DFT results

Q: What does DFT-r2SCAN give for Sc4Ru2In5 (P2/m)?
A: The per-atom electron population of the occupied Sc(3d) states is 1.8, the centroid of the occupied Sc 3d PDOS (E_F = 0) is -1.87 eV, the per-atom electron population of the occupied Ru(4d) states is 7.5, the centroid of the occupied Ru 4d PDOS (E_F = 0) is -2.11 eV, the per-atom electron population of the occupied In(5s) states is 1.2 and the centroid of the occupied In 5s PDOS (E_F = 0) is -5.62 eV.

Task: estimate the DFT-r2SCAN result for Mg2Al3CrS8 (R-3m).
Answer: per-atom electron population of the occupied Al(3p) states 1.7, per-atom electron population of the occupied Cr(3d) states 4.6, mean energy of the filled chromium 3d states measured from the valence band edge -1.50 eV, per-atom electron population of the occupied S(3p) states 4.9 and mean energy of the filled sulfur 3p states measured from the valence band edge -2.20 eV

Q: What does DFT-r2SCAN give for NaSr3RuO6 (R-3c)?
A: The per-atom electron population of the occupied Ru(4d) states is 5.6, the mean energy of the filled ruthenium 4d states measured from the valence band edge is -3.94 eV, the per-atom electron population of the occupied O(2p) states is 5.1 and the mean energy of the filled oxygen 2p states measured from the valence band edge is -2.14 eV.

Q: What does DFT-r2SCAN give for Cu4AuGa (Pmmn)?
A: The per-atom electron population of the occupied Cu(3d) states is 9.8, the centroid of the occupied Cu 3d PDOS (E_F = 0) is -3.11 eV, the per-atom electron population of the occupied Au(5d) states is 9.7, the centroid of the occupied Au 5d PDOS (E_F = 0) is -5.42 eV, the per-atom electron population of the occupied Ga(4s) states is 1.4 and the centroid of the occupied Ga 4s PDOS (E_F = 0) is -7.23 eV.

Q: What does DFT-r2SCAN give for HfZrSi2 (P21/m)?
A: The per-atom electron population of the occupied Hf(5d) states is 3.3, the centroid of the occupied Hf 5d PDOS (E_F = 0) is -2.64 eV, the per-atom electron population of the occupied Zr(4d) states is 3.3, the centroid of the occupied Zr 4d PDOS (E_F = 0) is -2.48 eV, the per-atom electron population of the occupied Si(3p) states is 2.9 and the centroid of the occupied Si 3p PDOS (E_F = 0) is -3.95 eV.

Task: estimate the DFT-r2SCAN result for VCrMnIr (F-43m).
Answer: per-atom electron population of the occupied Ir(5d) states 8.0 and centroid of the occupied Ir 5d PDOS (E_F = 0) -3.92 eV

Q: What does r²SCAN+rVV10 give for SnTe5 (P2/m)?
A: The per-atom electron population of the occupied Sn(5s) states is 1.7, the centroid of the occupied Sn 5s PDOS (E_F = 0) is -6.89 eV, the per-atom electron population of the occupied Sn(5p) states is 2.2, the per-atom electron population of the occupied Te(5s) states is 1.9, the centroid of the occupied Te 5s PDOS (E_F = 0) is -11.34 eV and the per-atom electron population of the occupied Te(5p) states is 4.1.

Task: estimate the DFT-r2SCAN result for YNi4P3 (P4/mmm).
Answer: per-atom electron population of the occupied Y(4d) states 2.4, per-atom electron population of the occupied Ni(3d) states 8.9, centroid of the occupied Ni 3d PDOS (E_F = 0) -2.41 eV, per-atom electron population of the occupied P(3p) states 3.8 and centroid of the occupied P 3p PDOS (E_F = 0) -5.39 eV

Q: What does DFT-r2SCAN give for Ag3TeS3 (P2_1/m)?
A: The per-atom electron population of the occupied S(3p) states is 4.7 and the centroid of the occupied S 3p PDOS (E_F = 0) is -3.67 eV.

Q: What does r²SCAN+rVV10 give for MnAuTe4 (P2/m)?
A: The per-atom electron population of the occupied Te(5p) states is 4.3 and the centroid of the occupied Te 5p PDOS (E_F = 0) is -3.11 eV.

Q: What does DFT-r2SCAN give for Rb2AgCl2F2 (I4/mmm)?
A: The per-atom electron population of the occupied F(2p) states is 5.7 and the centroid of the occupied F 2p PDOS (E_F = 0) is -3.05 eV.

Task: estimate the DFT-r2SCAN result for Ba3RhAg2 (Pnma).
Answer: per-atom electron population of the occupied Ba(5p) states 6.0, centroid of the occupied Ba 5p PDOS (E_F = 0) -14.17 eV, per-atom electron population of the occupied Rh(4d) states 9.0, centroid of the occupied Rh 4d PDOS (E_F = 0) -1.49 eV, per-atom electron population of the occupied Ag(4d) states 9.9 and centroid of the occupied Ag 4d PDOS (E_F = 0) -4.85 eV

Q: What does DFT-r2SCAN give for Rb2(H6TeO6)(SO4) (P21/c)?
A: The per-atom electron population of the occupied Rb(4p) states is 6.0, the mean energy of the filled rubidium 4p states measured from the valence band edge is -8.04 eV, the per-atom electron population of the occupied H(1s) states is 0.3, the mean energy of the filled hydrogen 1s states measured from the valence band edge is -6.30 eV, the per-atom electron population of the occupied Te(5s) states is 0.8 and the mean energy of the filled tellurium 5s states measured from the valence band edge is -10.51 eV.

Q: What does DFT-r2SCAN give for RaPaO2N (P4/mmm)?
A: The per-atom electron population of the occupied Pa(6d) states is 1.9, the mean energy of the filled protactinium 6d states measured from the valence band edge is -4.01 eV, the per-atom electron population of the occupied Pa(5f) states is 1.7, the mean energy of the filled protactinium 5f states measured from the valence band edge is -2.44 eV, the per-atom electron population of the occupied O(2p) states is 4.8 and the mean energy of the filled oxygen 2p states measured from the valence band edge is -3.70 eV.

Task: estimate the DFT-r2SCAN result for SrMg8Rh4 (I4/mmm).
Answer: per-atom electron population of the occupied Rh(4d) states 8.9 and centroid of the occupied Rh 4d PDOS (E_F = 0) -1.88 eV

Task: estimate the DFT-r2SCAN result for TiRhPdIn (I-4m2).
Answer: per-atom electron population of the occupied Ti(3d) states 2.7, centroid of the occupied Ti 3d PDOS (E_F = 0) -2.35 eV, per-atom electron population of the occupied Rh(4d) states 8.4, centroid of the occupied Rh 4d PDOS (E_F = 0) -2.84 eV, per-atom electron population of the occupied Pd(4d) states 9.2 and centroid of the occupied Pd 4d PDOS (E_F = 0) -3.94 eV

Q: What does DFT-r2SCAN give for VFe14Ga (Cmmm)?
A: The per-atom electron population of the occupied V(3d) states is 3.9, the centroid of the occupied V 3d PDOS (E_F = 0) is -2.59 eV, the per-atom electron population of the occupied Fe(3d) states is 6.8, the centroid of the occupied Fe 3d PDOS (E_F = 0) is -2.46 eV, the per-atom electron population of the occupied Ga(4s) states is 1.3 and the centroid of the occupied Ga 4s PDOS (E_F = 0) is -7.85 eV.

Q: What does DFT-r2SCAN give for AuSnNb2S4 (P-3m1)?
A: The per-atom electron population of the occupied Au(5d) states is 9.6, the centroid of the occupied Au 5d PDOS (E_F = 0) is -3.95 eV, the per-atom electron population of the occupied Sn(5s) states is 1.7, the centroid of the occupied Sn 5s PDOS (E_F = 0) is -6.59 eV, the per-atom electron population of the occupied Sn(5p) states is 2.1 and the centroid of the occupied Sn 5p PDOS (E_F = 0) is -3.55 eV.

Q: What does r²SCAN+rVV10 give for C7H13InO2 (P-1)?
A: The per-atom electron population of the occupied C(2p) states is 3.0, the mean energy of the filled carbon 2p states measured from the valence band edge is -4.29 eV, the per-atom electron population of the occupied O(2p) states is 4.6 and the mean energy of the filled oxygen 2p states measured from the valence band edge is -3.79 eV.

Task: estimate the DFT-r2SCAN result for TiNbAuGa (Pmmm).
Answer: per-atom electron population of the occupied Ti(3d) states 2.8, centroid of the occupied Ti 3d PDOS (E_F = 0) -1.72 eV, per-atom electron population of the occupied Nb(4d) states 4.5, centroid of the occupied Nb 4d PDOS (E_F = 0) -1.95 eV, per-atom electron population of the occupied Au(5d) states 9.5 and centroid of the occupied Au 5d PDOS (E_F = 0) -5.45 eV

Q: What does r²SCAN+rVV10 give for Cs3CeAc3Te8 (R-3m)?
A: The per-atom electron population of the occupied Ac(5f) states is 0.4, the mean energy of the filled actinium 5f states measured from the valence band edge is -1.76 eV, the per-atom electron population of the occupied Te(5s) states is 1.7, the mean energy of the filled tellurium 5s states measured from the valence band edge is -9.49 eV, the per-atom electron population of the occupied Te(5p) states is 4.7 and the mean energy of the filled tellurium 5p states measured from the valence band edge is -1.00 eV.

Q: What does r²SCAN+rVV10 give for SrAuVTe3 (P2_1/m)?
A: The per-atom electron population of the occupied Te(5p) states is 4.8 and the centroid of the occupied Te 5p PDOS (E_F = 0) is -2.71 eV.

Q: What does DFT-r2SCAN give for Y2PdIn (P4/mmm)?
A: The per-atom electron population of the occupied Y(4d) states is 2.0, the centroid of the occupied Y 4d PDOS (E_F = 0) is -2.12 eV, the per-atom electron population of the occupied Pd(4d) states is 9.3, the centroid of the occupied Pd 4d PDOS (E_F = 0) is -3.00 eV, the per-atom electron population of the occupied In(5s) states is 1.2 and the centroid of the occupied In 5s PDOS (E_F = 0) is -5.99 eV.

Q: What does DFT-r2SCAN give for Ti6IrSn (Amm2)?
A: The per-atom electron population of the occupied Ti(3d) states is 2.9, the centroid of the occupied Ti 3d PDOS (E_F = 0) is -1.46 eV, the per-atom electron population of the occupied Ir(5d) states is 7.9, the centroid of the occupied Ir 5d PDOS (E_F = 0) is -3.16 eV, the per-atom electron population of the occupied Sn(5s) states is 1.4 and the centroid of the occupied Sn 5s PDOS (E_F = 0) is -8.42 eV.